r2SCAN predicts that ZnBeGe2N4 (Pc) has a hydrogenic donor ionization energy E_D of 43.6 meV, a donor Bohr radius of 17.1 Å and a static dielectric constant for point-charge screening of 9.7.
r2SCAN gives AlAsSeZn (#31) a hydrogenic donor ionization energy E_D of 19.2 meV, a donor Bohr radius of 37.5 Å and a static dielectric constant for point-charge screening of 10.0.